Task: estimate the r2SCAN result for NaRu2Ga2C (space group P4/mmm, #123).
Answer: density 6.77 g/cm³, energy above competing phases 132 meV/atom, cohesive energy 4.58 eV/atom and states at Fermi level 0.32 per eV per atom

Q: What does r2SCAN+rVV10 give for ZnZr8N4 (space group I4/m, #87)?
A: The density is 6.76 g/cm³, the energy above competing phases is 77 meV/atom, the cohesive energy is 6.58 eV/atom and the states at Fermi level is 0.60 per eV per atom.

Task: estimate the r2SCAN result for HfTi2Mn (space group Immm).
Answer: density 8.31 g/cm³, energy above competing phases 21 meV/atom, cohesive energy 4.80 eV/atom and states at Fermi level 0.61 per eV per atom

Task: estimate the r2SCAN+rVV10 result for BeGeAs2 (space group I-42d).
Answer: density 4.90 g/cm³, energy above competing phases -65 meV/atom and cohesive energy 3.76 eV/atom